orthorhombic ordered Zr₁.₅Ti₀.₅NbGe₂ [Amm2, orthorhombic]
functional: DFT (PBEsol)
N(E) within ~0.2 eV of EF: 0.472 states/eV per atom

face-centered cubic Mo
functional: DFT (LDA)
N(E) within ~0.2 eV of EF: 1.220 states/eV per atom
average Fermi velocity: 5.710 10⁵ m/s

hexagonal YPt₂Pb [P6₃/mmc, hexagonal]
functional: AM05
N(E) within ~0.2 eV of EF: 0.516 states/eV per atom

tetragonal SrAg₂Pb₂ [P4/nmm, tetragonal]
functional: hybrid DFT (HSE06)
remark: doubtful
N(E) within ~0.2 eV of EF: 0.482 states/eV per atom

trigonal Y₃Zn₂Ga [P-3m1, trigonal], (0001) biaxial strain, ε = +0.8%
functional: DFT (PBEsol)
N(E) within ~0.2 eV of EF: 0.917 states/eV per atom
strain-induced change in total energy: 1.404 meV per atom
half-trace of the in-plane stress tensor (compression negative): 1.247 GPa

Pt2Ag3 [R-3m]
functional: DFT (r2SCAN)
N(E) within ~0.2 eV of EF: 0.365 states/eV per atom

trigonal Ni₂Pt [P-3m1, trigonal], cell parameters taken from Ir₂Pt
functional: rMS-RPBEl
N(E) within ~0.2 eV of EF: 1.217 states/eV per atom
average Fermi velocity: 3.075 10⁵ m/s
spin polarisation near the Fermi level: -69.94 %
maximum spin magnetic moment on a single atom: 0.931 μB

tetragonal Mo₈Cr [I4/mmm, tetragonal]
functional: DFT (PBEsol)
N(E) within ~0.2 eV of EF: 0.629 states/eV per atom

hexagonal HfTiAs [P-62m, hexagonal], cell parameters taken from HfTiP
functional: TASK
N(E) within ~0.2 eV of EF: 0.778 states/eV per atom

B5NAs4 [R3m]
functional: DFT (PBEsol)
N(E) within ~0.2 eV of EF: 0.031 states/eV per atom

rhombohedral GaAl₃BSb₅ [R3m, rhombohedral]
functional: DFT (r2SCAN)
N(E) within ~0.2 eV of EF: 0.033 states/eV per atom

tetragonal VWMoMn [P4₂/mmc, tetragonal]
functional: DFT (LDA)
N(E) within ~0.2 eV of EF: 0.494 states/eV per atom